At the DFT (PBE) level, the (11-20) face of titanium molybdenum carbide (TiMoC) [P3m1] (film thickness 7.5 Å) shows a mean nearest-neighbour distance of 2.057 angstrom, a slab thickness between the outermost nuclei of 5.985 angstrom and a minimum distance between any two atoms of 1.991 angstrom.